Calculated properties

## cubic diindium trioxide, Ge–N defect pair (Ge_In–N_O), charge +1, spin 1/2, on the In site with 6 O at a mean 2.18 Å, about C1 symmetry, nucleus: In with 5 O at 2.14 to 2.22 Å and 1 N at 2.21 Å, 2.21 Å from the atom with the most spin
PBEsol on HSE06 geometries results
remark: this charge is never the stable one
quadrupole coupling eQVzz/h of ¹¹⁵In: 130 MHz
net spin on the atom (in its Voronoi cell): -0.005 electrons

## InGaZnO4 (indium gallium zinc oxide) (space group P2/m), Co atom occupying a Ga lattice site (Co_Ga), Ga and Zn ordered in rows, charge 0, spin 2, about Cs symmetry, nucleus: In with 6 O at 2.16 to 2.24 Å, 3.66 Å from the atom with the most spin
DD-PBE0 on HSE06 geometries results
quadrupole coupling eQVzz/h of ¹¹⁵In: 190 MHz
net spin on the atom (in its Voronoi cell): 0.000 electrons